| Compound | Symmetry | Theory | Remark | Formation energy [eV per atom] | measured |
|---|---|---|---|---|---|
| rhombohedral Mo₃Ta₂ | R3̄m | DFT-PBE | doubtful: it includes the strain energy of another functional's geometry | -0.2 | - |
| tetragonal VTiB₂ | P4/mmm | MACE-MPA-0 (machine-learned potential) | - | -0.4 | - |
| 15R-carborundum | - | PET-MAD-S 1.6+D3(BJ) (machine-learned potential) | - | -0.4 | formation enthalpy = -65.6 kJ/mol (15R, 298 K) |
| AgTlI2 | I4/mcm | PET-OMat-S (machine-learned potential) | - | -0.6 | - |
| wurtzite zinc(II) oxide | - | DFT-PBEsol | - | -1.5 | formation enthalpy = -83.17 kcal/mol (powder, 298 K, inactive, BET 0.5 m2/g) |
| CuAg3Br4 | Pm-3m | DFT (r2SCAN) | - | -0.4 | - |
| rhombohedral Al₂ScYN₄ | R3̄m | DFT (r2SCAN) | doubtful: it includes the strain energy of another functional's geometry | -1.6 | - |
| cubic Zn₂Na | Fd3̄m | PET-OMAD-S (machine-learned potential) | - | 0.0 | - |
| hexagonal MgLi₇ | P6̄m2 | PET-OMAD-S (machine-learned potential) | - | 0.0 | - |
| rhombohedral SnCdSSe | R3m | DFT (LDA) | - | -0.5 | - |
| Al2Ir | P4/mmm | MACE-MPA-0 (machine-learned potential) | - | -0.7 | - |
| cubic HfZr₃ | Pm3̄m | DFT-PBE | doubtful: it includes the strain energy of another functional's geometry | 0.1 | - |
| tetragonal AuInAg₂ | P4/mmm | DFT (LDA) | - | -0.1 | - |
| orthorhombic AlGaInAs₃ | Imm2 | MS2 | doubtful: it includes the strain energy of another functional's geometry | -0.4 | - |
| trigonal Zn₂CaSb₂ | P3̄m1 | PET-OMat-S (machine-learned potential) | - | -0.4 | - |
| α-trilithium antimonide | - | DFT-PBE | - | -0.6 | - |
| NbRh3 | Pm-3m | DFT-PBE | - | -0.5 | - |
| tetragonal Ga₂InAs₃ | I4̄m2 | DFT-PBE | - | -0.3 | - |
| cubic AlInSi | F4̄3m | DFT-PBEsol | - | 0.3 | - |
| trigonal Zr₂As₂S | P3̄m1 | r2SCAN+rVV10 | - | -1.0 | - |
| orthorhombic AlGa₂NP₂ | Imm2 | SevenNet-l3i5 (machine-learned potential) | - | -0.4 | - |
| hexagonal SnAuLu | P6₃mc | DFT-PBEsol | - | -0.8 | - |
| tetragonal LiZnPS₄ (lithium zinc thiophosphate) | I4̄ | PET-OMat-S (machine-learned potential) | - | -0.7 | - |
| monoclinic Al₂GaPAs₂ | Cm | DFT-PBE | - | -0.5 | - |
| trigonal NbTiN | P3m1 | RPBE | - | -1.0 | - |
| trigonal Sn₂PdAg | P3̄m1 | DFT-PBEsol | - | -0.3 | - |
| hexagonal MgRu | P6̄m2 | DFT (LDA) | - | 0.2 | - |
| tetragonal AlMgSi | P4/nmm | DFT-PBEsol | - | 0.0 | - |
| ilmenite-type MgSnO3 | R-3 | DFT-PBE | - | -2.1 | - |
| SrCuP | P63/mmc | PET-OMat-S (machine-learned potential) | - | -0.8 | - |
| trigonal ZnHg₂S₃ | P3m1 | DFT (LDA) | - | -0.5 | - |
| cubic AlCu₂Ru | F4̄3m | DFT (r2SCAN) | doubtful: it includes the strain energy of another functional's geometry | -0.2 | - |